With r²SCAN, we obtain for Zr2ScMgN4 (Imma, no. 74) a CIELAB lightness L* of 38, a colour parameter a* of -4, a CIE 1976 b* coordinate of -26 and a C* of 27.
Calculations on Cu2Y5Te2 (Cmce, no. 64) with r²SCAN+rVV10 yield a nearest-neighbour Cu–Cu distance of 2.81 Å, a shortest Y–Cu bond length of 2.90 Å and a shortest Y–Te bond length of 3.15 Å.
Calculations on Rb4Ni3F10 (I4/mmm) with r²SCAN+U yield an E(VB) − E(VB−1) in the spin channel of the valence-band maximum of 0.00 eV.
Calculations on Na2FrF3 (I4/mmm, no. 139) with r²SCAN yield an electron effective mass in the ab plane of 0.45 m₀ and a me* along c of 0.40 m₀.
With r²SCAN+rVV10, we obtain for Y3Te2S (I4/mmm, no. 139) a plasma frequency ωp of 3.90 eV, an RMS Fermi velocity of 6.49 ×10⁵ m/s, a ρ·λ of 23.5 ×10⁻¹⁶ Ω m², an ωp,min of 1.06 eV, a Drude plasma energy (maximum over directions) of 4.71 eV and a ρ0λ along the best axis of 16.3 ×10⁻¹⁶ Ω m².
Calculations on PaCaRb2Te4 (P2/m, no. 10) with r²SCAN+rVV10 shifted to the HSE06 gap yield a long-wavelength refractive index of 2.26, a high-frequency relative permittivity of 5.11, a refractive index at a wavelength of 589 nm of 2.42, a long-wavelength Δn of 0.124, a Δn(589 nm) of 0.208 and a threshold energy for direct absorption of 1 per micrometer of 3.22 eV.
Calculations on PaYSe4 (C2/m, no. 12) with r²SCAN+rVV10 yield a shortest Pa–Se bond length of 2.73 Å and a shortest Y–Se bond length of 2.85 Å.
With r²SCAN + spin-orbit coupling, we obtain for SnCs4O4 (P21/c, no. 14) a VB spin splitting of 0.00 meV, a k-linear spin-splitting coefficient of the valence band of 0.00 eV Å, a conduction band spin-splitting energy of 0.00 meV and a conduction-band spin-splitting coefficient α of 0.00 eV Å.
With r²SCAN, we obtain for Ir2Mg3Si3 (Pnma, no. 62) a calculated E_gap of 0.00 eV.
With r²SCAN+rVV10, we obtain for Mg3LaAs3 (R-3, no. 148) a shortest Mg–As bond length of 2.63 Å and a shortest La–As bond length of 3.06 Å.
Calculations on WLi6As4 (P63mc, no. 186) with r²SCAN yield a tungsten 5d occupation number per atom of 5.0, an occupied W 5d band center relative to the valence band maximum of -2.73 eV, an arsenic 4s occupation number per atom of 1.7, an occupied As 4s band center relative to the valence band maximum of -10.15 eV, an arsenic 4p occupation number per atom of 4.2 and an occupied As 4p band center relative to the valence band maximum of -2.02 eV.
Calculations on Ruddlesden-Popper Al2Sm2SrO7 with r²SCAN yield an electron DOS mass mde of 0.60 m₀, a conduction-band effective DOS at room temperature of 1.2e+19 cm^-3, an energy difference between the first and second conduction bands of 1.35 eV, a mh of 1.5 m₀, an effective hole mass for density of states calculations of 3.3 m₀ and an effective DOS Nv (T = 300 K) of 1.5e+20 cm^-3.